| compound | symmetry | method | result |
|---|---|---|---|
| CaB8O15H4 | No. 4 | r2SCAN | occupation n_1s per H atom 0.4; DOS-weighted average of E − E_VBM over occupied H 1s states -6.66 eV; occupation n_2p per B atom 1.1; DOS-weighted average of E − E_VBM over occupied B 2p states -5.10 eV; occupation n_2p per O atom 4.9; DOS-weighted average of E − E_VBM over occupied O 2p states -3.26 eV |
| Ga2Au3Pd4 | No. 12 | r2SCAN | occupation n_4p per Ga atom 2.1; EF-referenced center of mass of the occupied Ga 4p partial DOS -4.02 eV |